Calculated properties

We ran GGA-PBE on a sheet of CrNbS2Se2 [P2/m] (2 layers) and found that its DOS within ~0.2 eV of EF is 0.344 states/eV per atom, its spin polarization near EF is 15.00 % and its max. atomic spin moment ms is 2.845 μ_B.

When CuSn₄ (1 1 0) [Ccce] (5.6 Å film) is calculated with PET-MAD-S 1.6 (machine-learned potential) (remark: doubtful), the surface energy is 0.40 J m⁻².

We ran r²SCAN on Ge2Sb2Se2Te3 [Cm] (remark: doubtful: it includes the strain energy of another functional's geometry) and found that its E_f is -0.09 eV/atom.

We ran DFT-LDA on a freestanding sheet of TiS₂ [P3̄m1] (2 layers) and found that its vacuum work function is 5.97 eV.

We ran GGA-PBE on a neutral Te monovacancy (V_Te) in Cu₃TeS₃Cl [Cm] (under +0.5% of biaxial strain in the (11-20) plane, 32-atom cell, from the pure elements) and found that its E_form is 1.59 eV.

We ran r²SCAN on a Sn-for-In substitution (Sn_In) in ordered InSb₀.₇₅As₀.₂₅ [P4̄3m] (1 in 16) and found that its cell parameter a is 6.467 Å, its doped-site bond distance d_avg, averaged over the 4 nearest neighbours is 2.816 Å and its relative change in volume per atom is 0.770 %.

We ran rev-vdW-DF2 on La3Pt3InGa2 [Amm2] and found that its DOS within ~0.4 eV of EF is 0.632 states/eV per atom.

When LaGe2TaO8 [I-4m2] is calculated with GGA-PBE, the theoretical band gap Eg is 2.75 eV.

When a neutral Li monovacancy (V_Li) (next to 8 Li) in Li₃Ag [Fm3̄m] (32-atom cell, Ag-rich) is calculated with vdW-DF-cx, the E_form is 0.27 eV.

When Pt4S2Se3Te3 [P3m1] is calculated with DFT-LDA (remark: doubtful: it includes the strain energy of another functional's geometry), the E_f is -0.35 eV/atom.

We ran HSE06@PBE on neutral Ga on the La site (Ga_La) in LaGaO₃ [Imma] (30-atom cell) and found that its theoretical largest gap near EF is 4.101 eV and its theoretical HOMO-LUMO gap is 4.101 eV. Experimentally, undoped LaGaO3 (orthorhombic perovskite, Pnma) has a band gap of 4.4 eV.

We ran HSE06@PBE on a (010) film of Ga2AlAsSb2 (about 9 Å thick ({100} on the underlying tetragonal axes), with P for the outermost As) and found that its theoretical band gap Eg is 1.25 eV.

We ran HSE06@PBE on InAlSe₃ (112̄0) [R3c] (13.3 Å film) and found that its theoretical band gap Eg is 1.65 eV.

When BaMg₂P₂ (112̄0) [P3̄m1] (6.6 Å film) is calculated with GGA-PBE, the surface energy is 0.75 J m⁻².

When a neutral N monovacancy (V_N) in zinc-blende YN (32-atom cell, Y-rich) is calculated with rSCAN (remark: doubtful: it includes the strain energy of another functional's geometry), the E_form is 0.85 eV.

We ran r²SCAN on fcc Pd (remark: doubtful) and found that its DOS within ~0.4 eV of EF is 1.585 states/eV per atom.

We ran MACE-MPA-0 (machine-learned potential) on Sc₂TiSiO₇ [Cm] and found that its volume is 12.7 Å3/atom.

When Ru₂Cu₃Al₅ (1 1 0) [C2/m] (15.9 Å film) is calculated with GGA-PBEsol, the mean nearest-neighbour distance is 2.483 Å, the film thickness measured between the outermost atomic centers is 14.97 Å and the smallest interatomic separation is 2.432 Å.

We ran SevenNet-l3i5 (machine-learned potential) on ordered TaAs₀.₅P₀.₅ [P6̄m2] and found that its volume is 16.9 Å3/atom.

When SnGeSeTe [Pmc2₁] is calculated with rev-vdW-DF2 (remark: doubtful), the electron band mass is 0.18 m₀.

When MgBi₂O₆ (1 0 0) [P4₂/mnm] (7.3 Å film) is calculated with r²SCAN, the conduction band minimum below the vacuum level is 7.03 eV.

When Sn3Ge3Si4 [Imm2] is calculated with PW91, the theoretical HOMO-LUMO gap is 0.000 eV.

When a freestanding sheet of beta-H₂CoO₂ (3 layers) is calculated with rev-vdW-DF2 (remark: doubtful: the average over energy may be far from the value at the Fermi level itself, and can even change the other way), the DOS within ~0.2 eV of EF is 0.894 states/eV per atom.

We ran rev-vdW-DF2 on a neutral Nb monovacancy (V_Nb) in MoNbTe₄ [P6̄m2] (24-atom cell) and found that its DOS within ~0.4 eV of EF is 0.352 states/eV per atom.